First-principles data

HCl* dissociation to Cl* + H* on Si-terminated NiSi2(111) at a preadsorbed Ni density of 15.6 nm⁻², cell cross-section 1.15 nm^2
functional: RPBE//rev-vdW-DF2
remark: not checked against measurements
reaction energy (each species adsorbed separately): -0.44 eV

reaction CoCp(CO)2* → CoCp(CO)* + CO* on Si-terminated CoSi2(111) precovered with 5.4 CH3 per nm², cell cross-section 1.49 nm^2
functional: rev-vdW-DF2
remark: the surface itself rearranges
Co-C distance in the transition state (breaking bond): 2.76 Å
magnitude of the transition state's imaginary frequency (rigid slab): 42 cm-1
net Bader charge on the adsorbate in the transition state: -1.43 e
zero-point correction to the forward barrier: 0.00 eV

EtOH adsorbed on GaN(10-10), with one F on each top Ga and one H on each top N, adsorbed without dissociation, 1.01/nm²
functional: ωB97M-V//r²SCAN+rVV10
remark: not checked against measurements
adsorption energy (negative if bound): -0.91 eV

bare Ge(100), with buckled dimers (p(2×2)), C atom (bonded to H, 2 C and Hf; one of 5 alike) of intact adsorbed HfCp(NMe2)3, coverage 0.78 per nm²
functional: r²SCAN ΔSCF on r²SCAN+rVV10 geometries
remark: not checked against measurements; partly dissociated, with a bond stretched by over 18%
initial-state part of the C 1s shift (relative to C bonded to H, 2 C and Hf in gaseous HfCp(NMe2)3): 1.70 eV

reaction Si2H6* → SiH3SiH2* + H* on Si-terminated C54-TiSi2(111) precovered with 3.9 (Cp) per nm², cell cross-section 1.82 nm^2
functional: harmonic transition-state theory on RPBE//rev-vdW-DF2
remark: the layer has a lower arrangement that the search missed; the saddle has no imaginary mode on a rigid slab; getting through the layer probably has a higher barrier; the reactant is unbound in this method, so this means little
log10 of the forward rate constant in s⁻¹ (200 °C): -2.6
log10 of the forward rate constant in s⁻¹ (300 °C): -0.4
log10 of the forward rate constant in s⁻¹ (400 °C): 1.2

interstitial H in amorphous InGaZnO4 (cooled at 270 K/ps), 168-atom sample no. 6, Fermi level at the conduction band minimum, against ½H2
functional: r2SCAN meta-GGA
remark: a learned potential made the glass; the activation energy is too high, to judge by measurements
lowest formation energy plus long-range migration barrier (charge +1): -0.04 eV

amorphous multicomponent oxide with In, Ga and Zn cations in a mole ratio of 1:1:4, O atom (bonded to 1 In, 1 Ga and 1 Zn at 1.86 to 2.09 Å), melt-quench model no. 5, without defects
functional: LAK on r²SCAN geometries
remark: such values missed their lab check; a learned potential made the glass
quadrupole coupling C_Q of ¹⁷O: 3.37 MHz

reaction Zr(CH3NCH2)(N(CH3)2)* → Zr(N(CH3)2)* + CH3NCH2* on Al-terminated D023-ZrAl3(110)
functional: harmonic transition-state theory on rev-vdW-DF2
remark: this method missed its lab check on barriers
log10 of the forward rate constant in s⁻¹ (200 °C): -1.5
log10 of the forward rate constant in s⁻¹ (300 °C): 1.3
log10 of the forward rate constant in s⁻¹ (400 °C): 3.2
log10 of the backward rate constant in s⁻¹ (300 °C, per site at unit coverages): 8.8

2H-S2W in P6_3/mmc, complex of interstitial H and a W monovacancy, 2H polytype, at the measured lattice, charge -2, Cs symmetry, local vibrational mode: the 3rd highest of 3, a bend or wag of H across its bond to S
functional: r2SCAN meta-GGA
share of the mode's kinetic energy (on the defect's H): 0.96
share of the mode's kinetic energy (on an S 1.35 Å from the defect's H): 0.03
angle of the motion from the c axis (for the defect's H): 89 degrees

Ga on Al's site near the interface of Al2O3 on GaN(0001), 4.9 Å into the amorphous Al2O3 from interface 2, the N face, (000-1), of GaN against Al2O3, at a site bonded to 5 O, Fermi level at the VBM of GaN, against α-Ga and fcc Al
functional: HSE06 hybrid DFT
remark: one site in one model; includes a wider rearrangement of the stack; a hybrid's energy for a metal is a doubtful reference; not checked against measurements
formation energy (charge -1): 8.27 eV

SnF4(001), ligand transfer F* + AlCl(CH3)2 → Cl* + AlF(CH3)2, which hands Cl to a top Sn atom (originally bonded to 6 F), 1.65 nm² cell
functional: r²SCAN+rVV10
Cl-Sn distance at the transition state (a bond that the reaction forms): 2.31 Å
Al-F distance at the transition state (a bond that the reaction forms): 2.33 Å
Al-Cl distance at the transition state (a bond that the reaction breaks): 2.78 Å
F-Sn distance at the transition state (a bond that the reaction breaks): 2.26 Å
lower bound on the transition state's imaginary frequency: 123 cm-1

β-Ga2O3 in C2/m, Zn on Ga's site next to Zr on Ga's site, charge +1, spin 1/2, on the Ga site with 4 O at a mean 1.84 Å and the Ga site with 6 O at a mean 2.00 Å, about C1 symmetry, nucleus: Ga with 4 O at 1.81 to 1.90 Å, 1.9 Å from the atom with the most spin
functional: r²SCAN on HSE06 geometries
quadrupole coupling eQVzz/h of ⁶⁹Ga: 26.6 MHz
net spin on the atom (in its Voronoi cell): -0.005 electrons

the reaction Si2Cl6* → SiCl2SiCl3* + Cl* on Co/Si-terminated CoSi(100) precovered with 1.9 (EtCp) per nm², 1.56 nm² cell
functional: rev-vdW-DF2
remark: this method missed its lab check on clean surfaces' barriers
activation barrier from the adsorbed reactant: 0.10 eV
energy of the transition state relative to the gas-phase reactant: -1.35 eV

OH-terminated α-cristobalite SiO2(101) with 4.9 single Si-OH groups per nm², band of the bend of OH bonded to Al and Si (the higher in wavenumber of 2 such; one mode per cell) at the reacting site after the step O-SiMe3* + AlMe3 → O-AlMe2* + SiMe4 (earlier: SiMe3(NMe2) binds at O-H and loses NMe2 as HNMe2), supercell cross-section 1.6 nm²
functional: rev-vdW-DF2
remark: such values missed their lab check in r2SCAN+rVV10; the product may have lower forms
harmonic wavenumber: 1162 cm-1

rhombohedral AlLaO3 in R-3c, Ce incorporated on the Al sublattice
functional: HSE06 hybrid DFT
remark: less sure for a partly filled d or f shell; r2SCAN misplaces the host's 4f levels; the host's gap may be too narrow; not checked against measurements
transition level above valence band (+1/0): 4.17 eV
transition level below conduction band (+1/0): 1.30 eV

amorphous ternary oxide containing indium and gallium in a mole ratio of 1 to 2, O atom (neighbours Ga at 1.84 Å (which has 4 O), In at 2.07 Å (5 O), In at 2.16 Å (6 O)), undefected host, quenched structure no. 7, broadening width 1 eV, energies corrected to reproduce the experimental peak in ZnO
functional: r²SCAN with half a core hole
remark: such values missed their lab check; a learned potential made the glass
onset of the O K-edge absorption (where the cross-section reaches 0.25 Mb): 531.92 eV
centroid of the O K-edge absorption (over 528 to 548 eV): 538.75 eV
peak energy of the O K-edge absorption (1st of 3 peaks): 534.2 eV
peak energy of the O K-edge absorption (2nd of 3 peaks): 537.6 eV
peak energy of the O K-edge absorption (3rd of 3 peaks): 539.4 eV

MoF6/Si-terminated Mo3Si(110) with an H precoverage of 14.8 nm⁻², cell cross-section 1.35 nm^2
functional: RPBE//rev-vdW-DF2
remark: the same calculation in rev-vdW-DF2 missed its lab check on clean surfaces
adsorption energy (negative if bound): -0.92 eV
change in adsorption energy from the clean surface (positive if weaker): 0.34 eV

amorphous ternary oxide containing gallium and zinc in a mole ratio of 1 to 2, O atom (bonded to 1 Ga and 2 Zn; 3.79 Å from the defect) at an O vacancy (charge +2; the missing O was bonded to 1 Ga and 2 Zn; nearest metals Zn at 1.9 Å, Ga at 2.2 Å, Zn at 2.6 Å, Ga at 3.2 Å and Ga at 3.9 Å)
functional: r2SCAN meta-GGA
remark: such values missed their lab check; a learned potential made the glass; includes a lasting rearrangement of the glass; the sign means little, as η is near 1
quadrupole coupling C_Q of ¹⁷O: 4.65 MHz
field-gradient asymmetry η: 0.95

cassiterite (O2Sn), Re incorporated on the Sn sublattice, N↑ − N↓ equivalent to 1 μB at q = +2 and 2 μB at q = +1
functional: r²SCAN + one-dimensional multiphonon theory with HSE06 coupling
remark: other routes probably dominate; such values missed their lab check badly, and real capture can be far faster
direct multiphonon capture cross-section at 300 K (electron capture at charge +2): 2e-19 cm²

baddeleyite-type HfO2, complex of S incorporated on the O sublattice and S incorporated on the O sublattice, charge +1, spin 1/2, on the O site with 3 Hf at a mean 2.08 Å and the O site with 3 Hf at a mean 2.08 Å, about C1 symmetry, nucleus: S with 3 Hf at 2.42 to 2.60 Å, 1 S at 2.54 Å and 4 O at 2.60 to 2.78 Å, part of the defect and with the most spin
functional: HSE06 hybrid DFT
remark: this charge is never the stable one
quadrupole coupling eQVzz/h of ³³S: -25.3 MHz
field-gradient asymmetry η: 0.25
net spin on the atom (in its Voronoi cell): 0.474 electrons
net s spin on the atom (in its PAW sphere): 0.012 electrons
net p spin on the atom (in its PAW sphere): 0.329 electrons
net d spin on the atom (in its PAW sphere): 0.002 electrons

Nb diffusion along the Σ11 (113)[1-10] symmetric tilt grain boundary in fcc Rh
functional: RPBE
remark: the same calculation in r2SCAN missed its lab check
segregation energy from its most stable site in bulk Rh (negative if bound): -0.04 eV

wurtzite-structure CdS (P6₃mc) with an Al concentration of 1.2×10²¹ cm⁻³, i.e. 6.25% of the Cd replaced, ordered neutral dopants, r2SCAN+rVV10 lattice parameters of the pristine host, spin-orbit coupling neglected
functional: LAK on r²SCAN geometries
remark: not checked against measurements
number of free electrons per dopant: 1

gas-phase dissociative ionization e⁻ + BH(iPr)2 → B(iPr)2⁺ + H + 2 e⁻
functional: r²SCAN-D4//ωB97X-D3(BJ)
remark: not checked against measurements
thermochemical threshold energy at 0 K: 9.99 eV

(110) SrTiO3/CaTiO3 perovskite SL, period of 2 + 2 cation planes, relaxed to zero stress, P-1 symmetry, axes a_pc ≤ b_pc
functional: DFT (PBEsol)
remark: the same calculation in PBEsol on the r2SCAN+rVV10 structure missed its lab check
optical permittivity along a: 6.26
optical permittivity along b: 6.26
optical permittivity along c: 6.15

O4SiZr in I4_1/amd, complex of an O monovacancy and La incorporated on the Zr sublattice, charge -1, atom: Zr with 7 O at 2.09 to 2.28 Å, 2.3 Å from the defect
functional: r2SCAN meta-GGA
remark: the vacancy's electrons may be shared out unevenly
Bader charge of Zr (ground state): 2.63 e
change in the Bader charge of Zr (from the perfect crystal): -0.12 e

otherwise H-terminated Si(001)-2×1, band of the Si-Cl stretch of Cl bonded to Si (mixed with the antisymmetric Si-C stretch of C bonded to four Si; 2 modes per cell) at the reacting site after the step SiH2Cl2(g) → SiH2Cl* + Cl* (at the two atoms of one dimer (bare Si and bare C)), supercell cross-section 2.4 nm²
functional: r²SCAN+rVV10
remark: the product may have lower forms; less sure, as it couples to atoms that were held
share of the named motion in the band: 69 %

otherwise bare Si0.5Ge0.5(001)-2×1 surface, biaxially strained by −2.0% to match the in-plane lattice of Si, reaction SiHCl* → SiCl* + H* (decomposition of an adsorbed fragment; the group's H moves to a surface Si atom that is two bonds from its site) bridging the two atoms of one dimer (Si and Si), periodic surface cell, 2.36 nm²
functional: r²SCAN+rVV10
remark: one random arrangement of the alloy
length of the new H-Si bond in the product: 1.50 Å

the fourth intermediate in the aqueous oxidation of the Si-H bond of SiF3-H by H2O2 with F⁻, 3 further explicit waters, etchant at 1 mol/L, its parts already together, multistep oxidation; at this point: adduct
functional: ωB97M-V/SMD//B3LYP-D4
Si-H Wiberg bond order (bond to the leaving group): 0.76
intrinsic atomic orbital charge on the central Si: 1.72 e
intrinsic atomic orbital charge on the leaving H: -0.31 e
Si-O Wiberg bond order (new bond): 0.49

ZrCp(NMe2)3 adsorbed on bare TiN(111), ending in Ti, coverage 0.68 per nm², intact
functional: rev-vdW-DF2
remark: may include a change of the slab's magnetic state; at best metastable, as a reacted form is lower in r2SCAN+rVV10
shortest bond from adsorbate N to surface Ti: 2.17 Å

wurtzite GaN co-doped with Zn (12.5% of cation sites) and Sn (12.5% of cation sites), cell and ions relaxed to zero stress, single Ga36Zn6Sn6N48 SQS cell
functional: HSE06 on r²SCAN+rVV10 geometries
remark: this method missed its lab check
calculated band gap (counting any defect levels): 1.8 eV

bare Ta(110) substrate, ordered monolayer of the alcohol C10H5F17O (R-OH → RO* + ½ H2, R = 1H,1H,2H,2H-perfluorodecyl)
functional: BEEF-vdW on rev-vdW-DF2 geometries
remark: not checked against measurements; a small difference, which magnifies errors
reaction energy per added molecule (on going from 2.61 to 3.26 per nm², negative if favourable): -3.3 eV
reaction energy per added molecule (on going from 3.26 to 3.72 per nm², negative if favourable): -1.4 eV

amorphous multicomponent oxide with In, Ga and Zn cations in a mole ratio of 3:2:1, O atom (neighbours In at 2.02 Å (which has 4 O), In at 2.09 Å (5 O), In at 2.16 Å (5 O); 2.61 Å from the defect) at an O vacancy (charge 0; the missing O was bonded to 1 In, 1 Ga and 1 Zn; nearest metals Zn at 1.6 Å, Ga at 1.6 Å, In at 2.2 Å, Ga at 3.2 Å and Ga at 3.7 Å), broadening of 1 eV, energy axis shifted so the ZnO peak matches experiment
functional: r²SCAN with a full core hole
remark: such values missed their lab check; a learned potential made the glass
onset of the O K-edge absorption (where the cross-section reaches 0.25 Mb): 531.06 eV
centroid of the O K-edge absorption (over 528 to 548 eV): 538.22 eV
peak energy of the O K-edge absorption (1st of 2 peaks): 532.2 eV
peak energy of the O K-edge absorption (2nd of 2 peaks): 538.4 eV